DFT results

| Formula | System | Functional | Remark | Result |
|---|---|---|---|---|
| thermal ALD of TiAl on Al-terminated γ-TiAl(110) from TiBr4, then Al(N(CH3)2)3, then H2 | doses: 10 Pa for 2 s then 100 Pa for 10 s then 100 Pa for 10 s, with 5 s purges | a mean-field microkinetic model on RPBE//rev-vdW-DF2 (worse than guessing on published processes) | this model missed its lab check; saturation is unsure, as dense layers rebuild the surface; etching; that may be false, as this functional puts deposition too far uphill; the amount may depend on the film's assumed reach | net GPC (Al, 200 °C) -4.4 atoms/nm²; net GPC (Ti, 200 °C) -4.4 atoms/nm² |
| thermal ALD of Al3Ta on Al-terminated Al3Ta(110) from Ta(CH3)3Cl2, then Al(CH3CH(CH2)CH3)3 | doses: 10 Pa for 2 s then 100 Pa for 10 s, with 5 s purges | a mean-field microkinetic model on r2SCAN+rVV10//rev-vdW-DF2 (worse than guessing on published processes) | this model missed its lab check; growth from the precursor alone may be false; the model has no sink for the precursor's carbon, so any that stays limits growth; saturation is unsure, as dense layers rebuild the surface; the cycles deposit an excess of the co-reactant's metal, off the film's composition; the amount may depend on the film's assumed reach; the co-reactant alone keeps depositing its own metal | net GPC (Al, 400 °C) 3.9e+06 atoms/nm²; net GPC (Ta, 400 °C) 8.8 atoms/nm² |
| thermal ABC-type ALD of Al₃Ti (A = Ti(C₆H₆)₂, B = Al(CH₃)₃, C = H₂) on Al-terminated Al₃Ti(110) | doses: 10 Pa for 2 s then 100 Pa for 10 s then 100 Pa for 10 s, with 5 s purges | a mean-field microkinetic model on RPBE//rev-vdW-DF2 (worse than guessing on published processes) | this model missed its lab check; the model has no sink for the precursor's carbon, so any that stays limits growth; saturation is unsure, as dense layers rebuild the surface; no growth of Al3Ti, with solid C favoured; that may be false, as this functional puts deposition too far uphill; the co-reactant alone keeps depositing its own metal; not yet steady | net GPC (Al, 300 °C) 0.16 atoms/nm²; net GPC (Ti, 300 °C) 0.00 atoms/nm² |
| two-step thermal ALD of Al₃Sc by exposure of Al/Sc-terminated Al₃Sc(111) to the [Sc(acac)3] precursor and then the AlH(CH₃)₂ co-reactant | doses: 10 Pa for 2 s then 100 Pa for 10 s, with 5 s purges, acac: acetylacetonate | a mean-field microkinetic model on rev-vdW-DF2 (worse than guessing on published processes) | this model missed its lab check; the model has no sink for the precursor's carbon, so any that stays limits growth; no growth of Al3Sc, with solid Al2O3 favoured; that may be false, as this functional puts deposition too far uphill; the co-reactant alone keeps depositing its own metal; not yet steady | net GPC (Al, 100 °C) 0.61 atoms/nm²; net GPC (Sc, 100 °C) 0.00 atoms/nm² |
| thermal ALD of IrAl on Al/Ir-terminated IrAl(110) from Ir(acac)3, then Al(N(CH3)2)3, then H2 | doses: 10 Pa for 2 s then 100 Pa for 10 s then 100 Pa for 10 s, with 5 s purges, acac: acetylacetonate | a mean-field microkinetic model on rev-vdW-DF2 (worse than guessing on published processes) | this model missed its lab check; the model has no sink for the precursor's carbon, so any that stays limits growth; the cycles deposit an excess of the co-reactant's metal; not yet steady | net GPC (Al, 300 °C) 1.4 atoms/nm²; net GPC (Ir, 300 °C) 0.033 atoms/nm² |
| thermal ALD of RuAl on Al-terminated RuAl(100) from Ru(chd)(CO)3, then AlH(CH3)2 | doses: 10 Pa for 2 s then 100 Pa for 10 s, with 5 s purges, chd: 1,3-cyclohexadiene | a mean-field microkinetic model on r2SCAN+rVV10//rev-vdW-DF2 (worse than guessing on published processes) | this model missed its lab check; growth from the precursor alone may be false; the model has no sink for the precursor's carbon, so any that stays limits growth; some by-products' volatility is assumed; no growth of RuAl, with solid C favoured; that may be false, as this functional puts deposition too far uphill; not yet steady | net GPC (Al, 100 °C) 0.00 atoms/nm²; net GPC (Ru, 100 °C) 0.00 atoms/nm² |
| two-step thermal ALD of RhAl by exposure of Al/Rh-terminated RhAl(110) to the [Rh(acac)3] precursor and then the Al(CH₃)₃ co-reactant | doses: 10 Pa for 2 s then 100 Pa for 10 s, with 5 s purges, acac: acetylacetonate | a mean-field microkinetic model on RPBE//rev-vdW-DF2 (worse than guessing on published processes) | this model missed its lab check; the model has no sink for the precursor's carbon, so any that stays limits growth; no growth of RhAl, with solid C favoured; that may be false, as this functional puts deposition too far uphill; not yet steady | net GPC (Al, 300 °C) 0.016 atoms/nm²; net GPC (Rh, 300 °C) 0.00 atoms/nm²; net GPC (Al, 400 °C) 0.016 atoms/nm²; net GPC (Rh, 400 °C) 0.00 atoms/nm² |
| thermal ALD of CuAl2 on Al-terminated θ-CuAl2(001) from Cu(dmap)2, then AlH(CH3)2 | doses: 10 Pa for 2 s then 100 Pa for 10 s, with 5 s purges, dmap: 1-dimethylamino-2-propoxide | a mean-field microkinetic model on r2SCAN+rVV10//rev-vdW-DF2 (worse than guessing on published processes) | this model missed its lab check; the precursor already loosens a ligand as it lands; the model has no sink for the precursor's carbon, so any that stays limits growth; saturation is unsure, as dense layers rebuild the surface; the cycles deposit an excess of the co-reactant's metal, off the film's composition, with solid Al2O3 favoured; the co-reactant alone keeps depositing its own metal | net GPC (Al, 100 °C) 780 atoms/nm²; net GPC (Cu, 100 °C) 5.3 atoms/nm²; net GPC (Al, 200 °C) 10000 atoms/nm²; net GPC (Cu, 200 °C) 1.8 atoms/nm²; net GPC (Al, 300 °C) 130000 atoms/nm²; net GPC (Cu, 300 °C) 1.3 atoms/nm² |